First-principles data

O interstitial near the amorphous HfO2/amorphous SiO2 interface, 4.0 Å into the amorphous SiO2 from interface 1, bonded to 2 O at charge +2, bonded to 3 Hf at charge -2 / TASK (remark: one site in one model; a metastable level in HSE06; the defect moves or rebonds away from this site; not converged with the cell's size; its depth differs with its charge; the same calculation in HSE06 missed its lab check) / -1/-2 CTL referenced to the VBM of amorphous HfO2 0.36 eV